DFT results

Task: estimate the DFT (r2SCAN) result for W incorporated on the Ti sublattice in tetragonal perovskite PbTiO3.
Answer: distance from the W atom to its nearest neighbour, O (charge +2) 1.76 Å and displacement of the W atom from the lattice site (charge +2) 0.18 Å